At the HSE06 hybrid DFT level, Ir substituting for In in Al3InAs4 in P-43m (an ordered alloy) shows an Ir–As nearest-neighbour bond length for charge -1 of 2.44 Å, a displacement of Ir from the lattice site in charge state -1 of 0.00 Å, an Ir–As nearest-neighbour bond length for charge -3 of 2.42 Å and a displacement of Ir from the lattice site in charge state -3 of 0.49 Å.